compound	symmetry	case	theory	remark	result
alpha-quartz SiO2	P3221	S on O's site next to S on O's site, in its lowest form at each charge	HSE06	not checked against measurements	relaxation volume (charge 0) 38.8 Å³; slope of the formation energy with tensile biaxial strain in the (001) plane (charge 0) -145 meV/%; slope of the formation energy with tensile strain under uniaxial stress along [100] (charge 0, minimum over orientations) -89 meV/%; slope of the formation energy with tensile strain under uniaxial stress along [100] (charge 0, maximum over orientations) -42 meV/%
diamond-cubic germanium	Fd-3m	Si–F complex (Si_{Ge}–F_{i}), in its lowest form at each charge	HSE06	-	relaxation volume (charge -1, Fermi level at the valence band top) 4.1 Å³; relaxation volume (charge -1, Fermi level at the conduction band bottom) -4.1 Å³; slope of the formation energy with tensile biaxial strain in the (001) plane (charge -1, Fermi level at the valence band top) -24 meV/%; slope of the formation energy with tensile strain under uniaxial stress along [110] (charge -1, Fermi level at the valence band top, minimum over orientations) -22 meV/%; slope of the formation energy with tensile strain under uniaxial stress along [110] (charge -1, Fermi level at the valence band top, maximum over orientations) -1 meV/%
diamond cubic silicon	Fd-3m	Au–Na complex (Au_{Si}–Na_{i}), in its lowest form at each charge	HSE06	the spin is unsure	relaxation volume (charge +1, Fermi level at the valence band top) 16.9 Å³; relaxation volume (charge +1, Fermi level at the conduction band bottom) 14.1 Å³; slope of the formation energy with tensile biaxial strain in the (001) plane (charge +1, Fermi level at the valence band top, minimum over orientations) -247 meV/%; slope of the formation energy with tensile biaxial strain in the (001) plane (charge +1, Fermi level at the valence band top, maximum over orientations) -72 meV/%; slope of the formation energy with tensile strain under uniaxial stress along [110] (charge +1, Fermi level at the valence band top, minimum over orientations) -148 meV/%; slope of the formation energy with tensile strain under uniaxial stress along [110] (charge +1, Fermi level at the valence band top, maximum over orientations) -34 meV/%
zincblende zinc selenide	-	Sc incorporated on the Zn sublattice (Sc_{Zn}), in its lowest form at each charge	HSE06	not checked against measurements	relaxation volume (charge +1, Fermi level at the valence band top) 14.2 Å³; relaxation volume (charge +1, Fermi level at the conduction band bottom) 25.7 Å³; slope of the formation energy with tensile biaxial strain in the (001) plane (charge +1, Fermi level at the valence band top) -47 meV/%; slope of the formation energy with tensile strain under uniaxial stress along [110] (charge +1, Fermi level at the valence band top) -23 meV/%
cubic calcium fluoride	-	Zn interstitial (Zn_{i}), in the lowest form on its migration path	r2SCAN	not checked against measurements	relaxation volume (charge 0) 21.9 Å³
rhodium silicide	Pnma	interstitial Ar (Ar_{i}) diffusion, at rest Ar takes a site of Si and pushes that atom out, at the highest saddle for diffusion along [010], Ar next to 2 Rh and 3 Si, host Si displaced off the lattice sites	r2SCAN	rough, from a coarse k-mesh	relaxation volume 28.5 Å³
Al3Ir	P63/mmc	O–vacancy complex (O_{i}–Va_{Al}), vacancy on the 4f Al site	r2SCAN	the lattice has imaginary phonons in one or more functionals; a host atom left its site as it relaxed	relaxation volume (192-site supercell) 3.6 Å³; distance from the defect atom to the nearest Al atom 1.85 Å; distance from the O defect atom to the center of the vacant site 2.01 Å; Bader charge of the O defect atom -1.89 e
B3 aluminum arsenide	-	Si–vacancy complex (Si_{Al}–Va_{Al}), in its lowest form at each charge	DD-r2SCAN	not checked against measurements	relaxation volume (charge -1, Fermi level at the valence band top) -13.6 Å³; relaxation volume (charge -1, Fermi level at the conduction band bottom) -10.7 Å³; slope of the formation energy with tensile biaxial strain in the (001) plane (charge -1, Fermi level at the valence band top, minimum over orientations) 59 meV/%; slope of the formation energy with tensile biaxial strain in the (001) plane (charge -1, Fermi level at the valence band top, maximum over orientations) 81 meV/%; slope of the formation energy with tensile strain under uniaxial stress along [110] (charge -1, Fermi level at the valence band top, minimum over orientations) 5 meV/%; slope of the formation energy with tensile strain under uniaxial stress along [110] (charge -1, Fermi level at the valence band top, maximum over orientations) 60 meV/%
3C-silicon carbide	F-43m	Zr interstitial (Zr_{i}), in the lowest form on its migration path	HSE06	a rival form or path lies close; not checked against measurements	relaxation volume (charge +2, Fermi level at the valence band top) 18.8 Å³; relaxation volume (charge +2, Fermi level at the conduction band bottom) 17.9 Å³
zirconium silicate	I41/amd	Ru interstitial (Ru_{i}), in the lowest form on its migration path	HSE06	a rival form or path lies close; not checked against measurements	relaxation volume (charge +1, Fermi level at the valence band top) 9.3 Å³; relaxation volume (charge +1, Fermi level at the conduction band bottom) 13.7 Å³
rutile germanium dioxide	-	As–Ga complex (As_{Ge}–Ga_{Ge}), in its lowest form at each charge	HSE06	not checked against measurements	relaxation volume (charge 0) 1.5 Å³; slope of the formation energy with tensile biaxial strain in the (001) plane (charge 0) -28 meV/%; slope of the formation energy with tensile strain under uniaxial stress along [100] (charge 0) -8 meV/%
o-hafnium oxide	Pca21	La–N complex (La_{Hf}–N_{O}), in its lowest form at each charge	HSE06	not checked against measurements	relaxation volume (charge +2, Fermi level at the valence band top) 15.8 Å³; relaxation volume (charge +2, Fermi level at the conduction band bottom) 18.6 Å³; slope of the formation energy with tensile biaxial strain in the (001) plane (charge +2, Fermi level at the valence band top) -209 meV/%; slope of the formation energy with tensile strain under uniaxial stress along [100] (charge +2, Fermi level at the valence band top) -128 meV/%
carbon	Fd-3m	O–vacancy complex (O_{C}–Va_{C}), in its lowest form at each charge	DD-r2SCAN	-	relaxation volume (charge +1, Fermi level at the valence band top) 1.0 Å³; relaxation volume (charge +1, Fermi level at the conduction band bottom) 1.8 Å³; slope of the formation energy with tensile biaxial strain in the (001) plane (charge +1, Fermi level at the valence band top, minimum over orientations) -95 meV/%; slope of the formation energy with tensile biaxial strain in the (001) plane (charge +1, Fermi level at the valence band top, maximum over orientations) -27 meV/%; slope of the formation energy with tensile strain under uniaxial stress along [110] (charge +1, Fermi level at the valence band top, minimum over orientations) -60 meV/%; slope of the formation energy with tensile strain under uniaxial stress along [110] (charge +1, Fermi level at the valence band top, maximum over orientations) 33 meV/%
hafnium silicate	I41/amd	Y–Y complex (Y_{Hf}–Y_{Hf}), in its lowest form at each charge	HSE06	not checked against measurements	relaxation volume (charge -1, Fermi level at the valence band top) 18.5 Å³; relaxation volume (charge -1, Fermi level at the conduction band bottom) 14.5 Å³
zincblende gallium arsenide	-	Fe interstitial (Fe_{i}), in its lowest form at each charge	DD-r2SCAN	-	relaxation volume (charge +1, Fermi level at the valence band top) 8.9 Å³; relaxation volume (charge +1, Fermi level at the conduction band bottom) 27.1 Å³; slope of the formation energy with tensile biaxial strain in the (001) plane (charge +1, Fermi level at the valence band top) -48 meV/%; slope of the formation energy with tensile strain under uniaxial stress along [110] (charge +1, Fermi level at the valence band top, minimum over orientations) -28 meV/%; slope of the formation energy with tensile strain under uniaxial stress along [110] (charge +1, Fermi level at the valence band top, maximum over orientations) -19 meV/%
MgO	Fm-3m	Al on Mg's site next to a vacancy of Mg, in its lowest form at each charge	HSEsol	not checked against measurements	relaxation volume (charge -1, Fermi level at the valence band top) -2.3 Å³; relaxation volume (charge -1, Fermi level at the conduction band bottom) -12.4 Å³; slope of the formation energy with tensile biaxial strain in the (001) plane (charge -1, Fermi level at the valence band top, minimum over orientations) 29 meV/%; slope of the formation energy with tensile biaxial strain in the (001) plane (charge -1, Fermi level at the valence band top, maximum over orientations) 44 meV/%; slope of the formation energy with tensile strain under uniaxial stress along [110] (charge -1, Fermi level at the valence band top, minimum over orientations) 6 meV/%; slope of the formation energy with tensile strain under uniaxial stress along [110] (charge -1, Fermi level at the valence band top, maximum over orientations) 35 meV/%